DFT results

At the SOGGA level, Sr3Al2MoO9 in P-3m1 shows an average high-frequency dielectric constant of 5.133 and a long-wavelength refractive index n_∞ averaged over polarisation directions of 2.266.
At the r2SCAN level, a (100) thin film of ZrCoBC (around 10 Å in thickness, indices relative to the ordered structure's axes, outermost Co exchanged for Mn) shows an E_vac − E_F of 4.2 eV.
According to OFR2, a substitutional phosphorus impurity at the oxygen site (5-fold site) in Li₃TaO₄ (lithium orthotantalate) in P2/c (1 out of 16) has a largest atomic spin magnetic moment of 0.321 μB.
At the LDA level, Co substituting for Rh in BaRhZn2 in R3m (1 in 8) shows a density of electronic states g(E) within roughly 0.4 eV on either side of the Fermi level of 0.564 states/eV per atom.